First-principles data

We ran one-shot HSE06 on r2SCAN+rVV10 orbitals and geometries on a free-standing (101) film of 6 cation layers cut from tetragonal (P42/nmc) HfO2 (indexed on a 3.6 × 3.6 × 5.2 Å cell, bare, doped with 2 Sc for Hf and 1 O vacancy per 45 Å² cell, dopants in the outermost cation layer) (remark: not checked against measurements; includes the doped film's leaving its phase) and found that its solution energy (taking up bixbyite Sc2O3 and giving off monoclinic HfO2) is -0.748 eV per Sc.